compound	system	functional	remark	result
bare Ru(0001)	reaction Ru(PhEt)(Et-chd) → Ru(PhEt)* + Et-chd* (Ru(PhEt)(Et-chd) = (1-ethyl-1,4-cyclohexadiene)(ethylbenzene)ruthenium), 1.01 nm² cell	RPBE//r²SCAN+rVV10	not checked against measurements	reaction energy with the products still adsorbed, referenced to the separated reactants -0.87 eV
a-MoO₃ surface (4.1 OH nm⁻²) representing the native oxide of molybdenum	reaction BuPO3H2 → O2P(OH)Bu* + H* (by O-H scission; BuPO3H2 = butylphosphonic acid), slab cell with a surface area of 1.46 nm²	HSE06-D3(BJ)//r²SCAN+rVV10	not checked against measurements; one patch of a glass that a learned potential made; the path is probably at a poor site	reaction energy with the products still adsorbed, referenced to the separated reactants -1.42 eV
a-SiN:H with 20 at.% H (Si₄₄N₆₂H₂₆ model)	reaction Si-H + HBr → Si-Br + H2 of one molecule with one Si-H bond, one typical 1.47 Å Si–H bond, bonded neighbours: 1 H and 3 N for the target Si, 1 Si for the outgoing H	rev-vdW-DF2 on r²SCAN+rVV10 geometries	the same calculation in r2SCAN+rVV10 missed its lab check on reaction energies; the glass is a bond-switching model	final-state energy relative to the free reactant molecule and pristine glass (by-product in the gas phase, negative if exoergic) 0.24 eV
bare Co(0001)	reaction [C6H5N]H* + HfCl4 → [C6H5N]HfCl3* + HCl at a full inhibitor layer of aniline (bound by aniline → C6H6N* + ½ H2; 2.0 per nm²), 1.47 nm² cell	rev-vdW-DF2//r²SCAN+rVV10	not checked against measurements; the separated products may be too high	ΔE, separated reactants → separated products -0.56 eV
loss of one I atom from adsorbed CH₃CH₂I to the Mo(110) surface, leaving C₂H₅* and I*	-	rev-vdW-DF2	not checked against measurements	ΔE of reaction with adsorbates at infinite separation -2.07 eV
amorphous SiO₂ surface with an OH density of 4.1 nm⁻²	reaction Ru(acac)2(CO)2 → Ru(acac)2(CO)* + CO (Ru(acac)2(CO)2 = bis(acetylacetonato)dicarbonylruthenium) at a full inhibitor layer of (dimethylamino)trimethylsilane (bound by SiMe3(NMe2) + H* → SiC3H9* + C2H7N; 2.8 per nm²), less one molecule per cell,, slab cell with a surface area of 1.45 nm²	optB88-vdW//r²SCAN+rVV10	not checked against measurements; one patch of a glass that a learned potential made; the slab has a lower form	reaction energy with the products still adsorbed, referenced to the separated reactants 0.52 eV; ΔE, separated reactants → separated products 0.74 eV
bare amorphous Al₂O₃ surface	reaction MoCl5 → MoCl4* + Cl* at a full inhibitor layer of (dimethylamino)trimethylsilane (bound by SiMe3(NMe2) → SiC4H12N* + CH3*; 0.9 per nm²), slab cell with a surface area of 1.11 nm²	rev-vdW-DF2//r²SCAN+rVV10	not checked against measurements; one patch of a glass that a learned potential made	reaction energy with the products still adsorbed, referenced to the separated reactants -1.30 eV
decomposition of adsorbed Al(C₂H₅)₃F to adsorbed Al(C₂H₅)₂F and adsorbed C₂H₅ on Al/Ir-terminated IrAl(110)	-	RPBE//rev-vdW-DF2	this method puts whole depositions too far uphill; a bond is so stretched that an adsorbate may be little more than its pieces	ΔE of reaction with adsorbates at infinite separation -1.10 eV